DFT results

At the transition-state theory on ωB97M-V//r2SCAN+rVV10 level, the reaction O-H* + RuCp2 → O-Ru(C5H5)* + CpH (RuCp2 = bis(cyclopentadienyl)ruthenium) on hydroxylated m-ZrO2(-111) with 4.5 bridging OH/nm² (1.33 nm² slab cell, gas phase at 10 Pa) (remark: r2SCAN+rVV10 missed its lab check on sticking probabilities) shows a Arrhenius activation energy of the reaction from the adsorbed state (250 °C) of 2.29 eV, a log10 of the rate constant of the reaction from the adsorbed state in s⁻¹ (250 °C) of -9.8, a log10 of the reverse rate constant in s⁻¹ (250 °C) of 6.5 and a log10 of the reaction probability per collision (250 °C) of -18.4.
At the DFT (r2SCAN) level, a vacancy of O next to a vacancy of Zn in InGaZnO4 (P2/m) (with its cations ordered, on the O site with 2 Ga + 2 Zn neighbours at a mean 1.99 Å, net spin 0 μB at charge +2 and 1 μB at charge +1, in a metastable form at charge +1) (remark: one charge is never the lowest (negative U); one charge would lose its carrier to a band; from an extrapolated curve; such values missed their lab check) shows a relaxation energy (charge +1, from the geometry of charge +2) of 0.97 eV and a Huang Rhys factor (charge +1, from the geometry of charge +2) of 44.
At the r2SCAN+rVV10 level, the reaction HfCp(NMe2)3 → C11H22HfN3* + H* (by C-H scission; HfCp(NMe2)3 = (cyclopentadienyl)tris(dimethylamido)hafnium) at a full inhibitor layer of C6H6 (bound by C6H6 → C6H6*; 2.5 per nm²), less one molecule per cell, on bare (0001) face of ruthenium (1.57 nm² surface unit cell) (remark: not checked against measurements; the inhibitors move aside, over an unknown barrier) shows a reaction energy (from the separated reactants to the adsorbed products) of -1.69 eV.
At the optB88-vdW//rev-vdW-DF2 level, NO* on Ir(111) (remark: the same calculation in rev-vdW-DF2 missed its lab check on binding energies) shows a harmonic free energy of adsorption at 10 Pa (200 °C) of -0.90 eV, a harmonic free energy of adsorption at 10 Pa (300 °C) of -0.65 eV and a harmonic free energy of adsorption at 10 Pa (400 °C) of -0.40 eV.
According to ωB97X-D3(BJ), gaseous AlCl2(OEt) (name: dichloro(ethoxo)aluminium) has a zero-point energy of 2.031 eV.
At the r2SCAN ΔSCF on r2SCAN+rVV10 geometries level, a Si atom (in a molecule with no bond to the surface; bonded to 3 C and Cl) of intact adsorbed SiMe3Cl on a-SiO2 (4.1 OH/nm²) (adsorbate coverage of 0.69 per nm²) (remark: not checked against measurements; one small patch, and a learned potential made the glass; the surface is metastable, as it has a lower form) shows a core-level Si 2p3/2 binding-energy shift (relative to Si bonded to 3 C and Cl in gaseous SiMe3Cl) of -0.14 eV, an initial-state part of the Si 2p3/2 shift (relative to Si bonded to 3 C and Cl in gaseous SiMe3Cl) of 0.55 eV and a final-state (screening) part of the Si 2p3/2 shift (relative to Si bonded to 3 C and Cl in gaseous SiMe3Cl) of -0.69 eV.
At the LAK + Boltzmann transport level, Ir-terminated CsCl-type IrAl(100) with a flat, clean surface (primitive surface cell) (remark: the same calculation in r2SCAN missed its lab check on pure metals) shows a diffuseness 1 - p of electron scattering (share of drift momentum lost, 0 if specular) of 0.004, an added resistivity times thickness per surface of a thick film of 0.24 μΩ cm nm, a diffuseness 1 - p of electron scattering (share of drift momentum lost, 0 if specular) (before relaxation) of 0.002 and an added resistivity times thickness per surface of a thick film (if it were fully diffuse) of 53.61 μΩ cm nm.
According to r2SCAN+rVV10, the reaction HfCl4 → HfCl3* + Cl* at a full inhibitor layer of butylphosphonic acid (bound by BuPO3H2 + OH* → PC4H10O3* + H2O; 3.3 per nm²), less one molecule per cell, on a-HfO2 (6.7 OH/nm²) (1.19 nm² surface unit cell) (remark: not checked against measurements; one patch of a glass that a learned potential made) has a reaction energy (from the separated reactants to the adsorbed products) of -1.86 eV.
According to harmonic transition-state theory on rev-vdW-DF2, the surface dissociation step Ti(NH3)F2* + * → Ti(NH2)F2* + H* on N/Ti-terminated TiN(100) (remark: this method missed its lab check on barriers; the barrier may be too low, as DFT didn't follow the whole path) has a log10 of the forward rate constant in s⁻¹ (200 °C) of 6.8, a log10 of the forward rate constant in s⁻¹ (300 °C) of 7.8, a log10 of the forward rate constant in s⁻¹ (400 °C) of 8.4 and a log10 of the backward rate constant in s⁻¹ (300 °C, per site at unit coverages) of 6.4.
According to DFT (r2SCAN), Si (Fd-3m, cubic) (under (001)[100] shear, all other stress components relaxed) has a shear modulus (at small strain) of 83 GPa.
According to B3LYP-D4/C-PCM, the fifth transition state in the aqueous cleavage of the Si-N bond of Si(NH2)2(OH)-NHSiH3 (a cluster model of silicon nitride) by HF (3 further explicit waters, etchant at 1 mol/L, associative path; at this point: H transfer) has a Si-N distance (bond to the leaving group) of 1.901 Å and a magnitude of the imaginary frequency of 867 cm-1.
At the ωB97M-V//ωB97X-D3(BJ) level, gaseous SnF3(NHMe2) (name: (dimethylamine)trifluorotin) (remark: not checked against measurements) shows an adiabatic ionization energy of 7.38 eV.